First-principles data

crystal, symmetry, case, method, remark, result
BaLa3 (110) surface, No. 123, 5.2 Å film, PET-OMAD-S (machine-learned potential), -, γ_surf 0.45 J/m^2
MoCuAl10, P-1, "neutral Al vacancy (next to 9 Al and 3 Cu), 36-atom cell", vdW-DF2, -, "near-Fermi-level density of states (DOS, window half-width ≈ 0.4 eV) 0.478 states/eV per atom"
GePdY2, No. 11, -, HSE, doubtful: it includes the strain energy of another functional's geometry, E_f -1.07 eV per atom
Pt3GeBi5, -, "(10-10) film, about 11 Å thick (on the ordered crystal's own axes), with As for the outermost Bi", HISS+SOC, doubtful: this k-mesh is coarse for a metal, work function Φ 5.00 eV
AgScZn2, No. 216, "Pd replacing Ag, 1 in 8", HSE, -, substitutional energy -1.31 eV
B6Fe2U, No. 71, -, GGA-PBEsol, -, "near-Fermi-level density of states (DOS, window half-width ≈ 0.4 eV) 0.748 states/eV per atom; spin polarization ratio near the Fermi energy 18.60 %; maximum spin magnetic moment on a single atom 0.743 μB"
L12 Ir3Ti, No. 221, "Rh replacing Ti, 1 in 8", MS-B86bl, -, substitutional energy 3.35 eV
MgNiSi3, C2/m, "Pt substituting for Ni, 1 in 10", r²SCAN, -, "near-Fermi-level density of states (DOS, window half-width ≈ 0.4 eV) 0.232 states/eV per atom"
FeMn4Ni4Pt (110) surface, No. 99, 6.1 Å film, GGA-PBEsol, -, average nearest-neighbour interatomic distance 2.433 Å; slab thickness between the outermost nuclei 4.282 Å; smallest interatomic separation 2.364 Å
BaNi2O6Sr, No. 187, -, r2SCAN+rVV10, doubtful: the cell and its end members may not have kept one structure, alloy formation enthalpy from the P63/mmc parent compounds BaNiO3 and SrNiO3 13.29 meV/atom
GdPd2Si (100) surface, No. 62, 11.0 Å film, HSE, -, "near-Fermi-level density of states (DOS, window half-width ≈ 0.2 eV) 0.420 states/eV per atom; spin polarization ratio near the Fermi energy -6.58 %; maximum spin magnetic moment on a single atom 7.144 μB"
Ba2LaO6Ta, No. 12, "Mn replacing Ta, 1 in 4", DD-r2SCANH, -, calculated largest E_g near the Fermi energy 3.061 eV; calculated E_LUMO − E_HOMO 1.123 eV; total spin moment m_s of the cell 2 μB; maximum spin magnetic moment on a single atom 2.793 μB
In5TaTi6, No. 65, -, r2SCAN+D3(BJ), -, atomic volume 18.3 A^3/atom
BiGaO3, No. 148, -, GGA-PBEsol, doubtful: it relaxed to a cell whose proportions differ from the given one's by over 8%; without LO-TO splitting, top zone-centre optical mode 678 cm-1
AgCo2Ni, No. 139, -, GGA-PBEsol, -, lattice constant a 3.574 Å; unit-cell edge length c 7.516 Å; volumetric mass density 9.840 g/cm3; average nearest-neighbour interatomic distance 2.527 Å; smallest interatomic separation 2.527 Å
L12 TiPd3, Pm-3m, "Sc substituting for Ti, 11.1% Sc", r²SCAN, "doubtful: the average over energy may be far from the value at the Fermi level itself, and can even change the other way", "near-Fermi-level density of states (DOS, window half-width ≈ 0.4 eV) 0.499 states/eV per atom"